crystal, space group, method, result
monoclinic Sn(SO₄)₂·2H₂O, P2₁/c, r²SCAN+rVV10, "in-plane effective electron mass m*_e,∥ 0.85 m_e; electron density-of-states effective mass 0.84 m_e; conduction-band effective DOS at room temperature 1.9e+19 per cm³; energy offset of the second conduction band from the first 0.75 eV; m_h 7.4 m_e; hole mass m_h along the layers 6.0 m_e"
Tl2PbSiO4, Pmn21, r²SCAN+rVV10, "in-plane effective electron mass m*_e,∥ 0.58 m_e; electron density-of-states effective mass 2.7 m_e; conduction-band effective DOS at room temperature 1.1e+20 per cm³; energy offset of the second conduction band from the first 0.00 eV; m_h 1.3 m_e; hole mass m_h along the layers 1.1 m_e"
HgGe2Br4, Cm, r²SCAN+rVV10, "in-plane effective electron mass m*_e,∥ 0.50 m_e; electron density-of-states effective mass 0.73 m_e; conduction-band effective DOS at room temperature 1.6e+19 per cm³; energy offset of the second conduction band from the first 0.13 eV; m_h 1.9 m_e; hole mass m_h along the layers 1.6 m_e"
triclinic AuInTe₂, P1̄, r²SCAN+rVV10, "in-plane effective electron mass m*_e,∥ 0.20 m_e; electron density-of-states effective mass 0.26 m_e; conduction-band effective DOS at room temperature 3.3e+18 per cm³; energy offset of the second conduction band from the first 0.78 eV; m_h 0.67 m_e; hole mass m_h along the layers 0.59 m_e"
monoclinic IrSbBr₆, C2, r²SCAN+rVV10, "in-plane effective electron mass m*_e,∥ 2.5 m_e; electron density-of-states effective mass 2.2 m_e; conduction-band effective DOS at room temperature 8.2e+19 per cm³; energy offset of the second conduction band from the first 0.25 eV; m_h 1.8 m_e; hole mass m_h along the layers 1.9 m_e"
orthorhombic DySI, Pmmn, r²SCAN+rVV10, "in-plane effective electron mass m*_e,∥ 0.75 m_e; electron density-of-states effective mass 1.3 m_e; conduction-band effective DOS at room temperature 3.6e+19 per cm³; energy offset of the second conduction band from the first 0.14 eV; m_h 0.93 m_e; hole mass m_h along the layers 1.1 m_e"
monoclinic C₂₂H₂₆CdN₄O₆, C2, r²SCAN+rVV10, "in-plane effective electron mass m*_e,∥ 1.7 m_e; electron density-of-states effective mass 3.5 m_e; conduction-band effective DOS at room temperature 1.6e+20 per cm³; energy offset of the second conduction band from the first 0.19 eV; m_h 7.9 m_e; hole mass m_h along the layers 5.3 m_e"
monoclinic C₆H₆Cl₂KNO₃S, P2₁/c, r²SCAN+rVV10, "in-plane effective electron mass m*_e,∥ 2.4 m_e; electron density-of-states effective mass 3.1 m_e; conduction-band effective DOS at room temperature 1.4e+20 per cm³; energy offset of the second conduction band from the first 0.07 eV; m_h 45 m_e; hole mass m_h along the layers 41 m_e"
triclinic GeB₂O₅, P1, r²SCAN+rVV10, "in-plane effective electron mass m*_e,∥ 0.57 m_e; electron density-of-states effective mass 0.60 m_e; conduction-band effective DOS at room temperature 1.2e+19 per cm³; energy offset of the second conduction band from the first 2.57 eV; m_h 4.6 m_e; hole mass m_h along the layers 3.3 m_e"
triclinic C₄H₆Ag₂Mo₄N₆O₁₃, P1̄, r²SCAN+rVV10, "in-plane effective electron mass m*_e,∥ 21 m_e; electron density-of-states effective mass 11 m_e; conduction-band effective DOS at room temperature 9.7e+20 per cm³; energy offset of the second conduction band from the first 0.41 eV; m_h 5.4 m_e; hole mass m_h along the layers 3.7 m_e"
ZnMoF6, C2/m, r²SCAN+U+rVV10, "in-plane effective electron mass m*_e,∥ 28 m_e; electron density-of-states effective mass 32 m_e; conduction-band effective DOS at room temperature 4.5e+21 per cm³; separation between the lowest conduction band and the next one of the same spin 1.14 eV; m_h 8.7 m_e; hole mass m_h along the layers 5.8 m_e"
monoclinic C₅H₃CuN₅O₂, C2/c, r²SCAN+rVV10, "in-plane effective electron mass m*_e,∥ 30 m_e; electron density-of-states effective mass 16 m_e; conduction-band effective DOS at room temperature 1.6e+21 per cm³; separation between the lowest conduction band and the next one of the same spin 0.00 eV; m_h 22 m_e; hole mass m_h along the layers 15 m_e"
orthorhombic CmTeI, Pmmn, r²SCAN+rVV10, "in-plane effective electron mass m*_e,∥ 2.0 m_e; electron density-of-states effective mass 4.1 m_e; conduction-band effective DOS at room temperature 2e+20 per cm³; separation between the lowest conduction band and the next one of the same spin 0.00 eV; m_h 0.79 m_e; hole mass m_h along the layers 0.53 m_e"
triclinic Cd₂CP₂O₆Cl₂·5H₂O, P1̄, r²SCAN+rVV10, "in-plane effective electron mass m*_e,∥ 1.1 m_e; electron density-of-states effective mass 0.89 m_e; conduction-band effective DOS at room temperature 2.1e+19 per cm³; energy offset of the second conduction band from the first 0.30 eV; m_h 19 m_e; hole mass m_h along the layers 14 m_e"
monoclinic UH₂Br₂, C2/m, r²SCAN+rVV10, "in-plane effective electron mass m*_e,∥ 3.3 m_e; electron density-of-states effective mass 6.0 m_e; conduction-band effective DOS at room temperature 3.6e+20 per cm³; separation between the lowest conduction band and the next one of the same spin 0.14 eV; energy offset to the CBM of the other spin channel 0.71 eV; m_h 2.9 m_e"
monoclinic PbThF₆, P2/c, r²SCAN+rVV10, "in-plane effective electron mass m*_e,∥ 1.5 m_e; electron density-of-states effective mass 2.2 m_e; conduction-band effective DOS at room temperature 8.2e+19 per cm³; energy offset of the second conduction band from the first 0.00 eV; m_h 1.8 m_e; hole mass m_h along the layers 1.5 m_e"